DFT results

With r2SCAN+rVV10, we obtain for NiBi₃Te [#11] an electrons per atom (filled shells, Ni 3d) of 8.9, a band centre from the Fermi level (filled shells, Ni 3d) of -2.09 eV, an electrons per atom (filled shells, Bi 6s) of 1.9, a band centre from the Fermi level (filled shells, Bi 6s) of -11.01 eV, an electrons per atom (filled shells, Bi 6p) of 3.0 and a band centre from the Fermi level (filled shells, Bi 6p) of -3.27 eV.
With r²SCAN, we obtain for Ti₄ZnC₂S [#187] an electrons per atom (filled shells, S 3p) of 4.6 and a band centre from the Fermi level (filled shells, S 3p) of -5.05 eV.
With r²SCAN, we obtain for CsCl-type TmZn an electrons per atom (filled shells, Tm 5d) of 2.6, a band centre from the Fermi level (filled shells, Tm 5d) of -1.96 eV, an electrons per atom (filled shells, Zn 3d) of 9.9 and a band centre from the Fermi level (filled shells, Zn 3d) of -7.29 eV.
Calculations on K₂LiBaBr₅ [#36] with r2SCAN+rVV10 yield an electrons per atom (filled shells, K 3p) of 6.0, a band centre from the valence band top (filled shells, K 3p) of -12.01 eV, an electrons per atom (filled shells, Ba 5p) of 6.0, a band centre from the valence band top (filled shells, Ba 5p) of -11.30 eV, an electrons per atom (filled shells, Br 4p) of 5.8 and a band centre from the valence band top (filled shells, Br 4p) of -1.16 eV.
Calculations on YMg₃Au₄ [#123] with r²SCAN yield an electrons per atom (filled shells, Y 4d) of 2.5, a band centre from the Fermi level (filled shells, Y 4d) of -2.91 eV, an electrons per atom (filled shells, Au 5d) of 9.7 and a band centre from the Fermi level (filled shells, Au 5d) of -5.02 eV.
Calculations on PbVO2(PO4) [P21/c] with r²SCAN yield an electrons per atom (filled shells, Pb 6s) of 1.9, a band centre from the valence band top (filled shells, Pb 6s) of -4.68 eV, an electrons per atom (filled shells, Pb 6p) of 0.8, a band centre from the valence band top (filled shells, Pb 6p) of -3.48 eV, an electrons per atom (filled shells, V 3d) of 2.9 and a band centre from the valence band top (filled shells, V 3d) of -3.36 eV.
Calculations on zinc silicate-IV with r²SCAN yield an electrons per atom (filled shells, Zn 3d) of 9.9, a band centre from the valence band top (filled shells, Zn 3d) of -4.08 eV, an electrons per atom (filled shells, Si 3p) of 0.9, a band centre from the valence band top (filled shells, Si 3p) of -4.29 eV, an electrons per atom (filled shells, O 2p) of 5.3 and a band centre from the valence band top (filled shells, O 2p) of -2.81 eV.
With r2SCAN+rVV10, we obtain for VSe2 [P-6m2] an electrons per atom (filled shells, V 3d) of 3.8, a band centre from the valence band top (filled shells, V 3d) of -2.18 eV, an electrons per atom (filled shells, Se 4p) of 4.4 and a band centre from the valence band top (filled shells, Se 4p) of -3.04 eV.
With r2SCAN+U, we obtain for Ho₂CuGe₄O₁₂ [#2] an electrons per atom (filled shells, Ho 5d) of 1.1, a band centre from the valence band top (filled shells, Ho 5d) of -2.84 eV, an electrons per atom (filled shells, Cu 3d) of 9.2, a band centre from the valence band top (filled shells, Cu 3d) of -3.01 eV, an electrons per atom (filled shells, Ge 4s) of 0.5 and a band centre from the valence band top (filled shells, Ge 4s) of -7.39 eV.
With r2SCAN+rVV10, we obtain for C₈H₆ClN₃O [#2] an electrons per atom (filled shells, N 2p) of 3.3, a band centre from the valence band top (filled shells, N 2p) of -5.55 eV, an electrons per atom (filled shells, Cl 3p) of 5.1 and a band centre from the valence band top (filled shells, Cl 3p) of -3.56 eV.
Calculations on CaLaMnTiO₆ [#7] with r2SCAN+U yield an electrons per atom (filled shells, Ti 3d) of 1.9, a band centre from the valence band top (filled shells, Ti 3d) of -4.54 eV, an electrons per atom (filled shells, O 2p) of 5.0 and a band centre from the valence band top (filled shells, O 2p) of -3.61 eV.
With r²SCAN, we obtain for InNb₃S₆ [#193] an electrons per atom (filled shells, In 5s) of 1.1, a band centre from the Fermi level (filled shells, In 5s) of -5.73 eV, an electrons per atom (filled shells, In 5p) of 1.4, an electrons per atom (filled shells, Nb 4d) of 4.2, an electrons per atom (filled shells, S 3p) of 4.4 and a band centre from the Fermi level (filled shells, S 3p) of -3.89 eV.